Rh(001)/CaO(001) (rock salt structure) by r²SCAN+rVV10 (remark: this method failed a lab check: a work of adhesion's change between two substrates) -> work of separation (WoS) 1.18 J/m2, effective work of adhesion min(W_sep, 2γ_metal) 1.18 J/m2, Young's contact angle 128 degrees
ZrGe(001)/BeO(10-10) by r²SCAN+rVV10 (remark: this method failed a lab check: work of separation) -> work of interfacial separation 0.690 J/m2
Ta4AlC3(0001)/ZnSe(110) by r²SCAN+rVV10 (remark: this method failed a lab check: work of separation) -> work of interfacial separation 2.23 J/m2
BaPdS2(010)/ZnSe(110) by r²SCAN+rVV10 -> work of interfacial separation 0.572 J/m2, shortest interatomic distance across the interface 2.42 Å, interface dipole -2.26 eV
SrPd2(111)/TaSi2(0001) by r²SCAN+rVV10 -> work of interfacial separation 2.55 J/m2, shortest interatomic distance across the interface 2.40 Å, work function of the film minus that of the substrate -1.33 eV
In5Cl9(10-11)/hexagonal MoTe2(0001) by r²SCAN+rVV10 -> work of interfacial separation 0.142 J/m2, shortest interatomic distance across the interface 3.54 Å, interface dipole 0.0338 eV
BeTe(110)/Ca4Sb2O(001) by r²SCAN+rVV10 -> work of interfacial separation 0.252 J/m2, shortest interatomic distance across the interface 3.45 Å, interface dipole -0.150 eV
V(110)/Y2SiO5(001) (X2 oxyorthosilicate structure) by r²SCAN+rVV10 (remark: this method failed a lab check: a work of adhesion's change between two substrates) -> work of separation (WoS) 1.64 J/m2, effective work of adhesion min(W_sep, 2γ_metal) 1.64 J/m2, Young's contact angle 116 degrees
Ti2AlC(0001)/CoPt(101) by r²SCAN+rVV10 -> work of interfacial separation 5.29 J/m2, shortest interatomic distance across the interface 2.47 Å
TaAs2(20-1)/cubic CdS(110) by r²SCAN+rVV10 (remark: this method failed a lab check: work of separation) -> work of interfacial separation 0.720 J/m2
I4/mmm TiAl3(112) on P-31m BaSb2O6(10-11) by r²SCAN+rVV10 (remark: this method failed a lab check: work of separation) -> work of interfacial separation 2.28 J/m2
F-43m GaAs(111)A on P-3m1 SrZn2P2(0001), fit 2 by r²SCAN+rVV10 -> work of interfacial separation 0.978 J/m2, shortest interatomic distance across the interface 2.57 Å, interface dipole -0.198 eV
BP(110)/AgInTe2(110) by r²SCAN+rVV10 -> work of interfacial separation 0.873 J/m2, shortest interatomic distance across the interface 2.32 Å, interface dipole 0.762 eV
P63/mmc Hf(0001) on P-4m2 CdZnTe2(100) [zincblende (110)] by r²SCAN+rVV10 (remark: this method failed a lab check: work of separation) -> work of interfacial separation 1.95 J/m2
TiSi2(010) (Fddd)/CaMg2As2(10-11), coincidence cell 2 by r²SCAN+rVV10 (remark: this method failed a lab check: work of separation) -> work of interfacial separation 0.988 J/m2
NaCl(100)/Bi2OS2(001) by r²SCAN+rVV10 -> work of interfacial separation 0.520 J/m2, shortest interatomic distance across the interface 2.91 Å, interface dipole -0.283 eV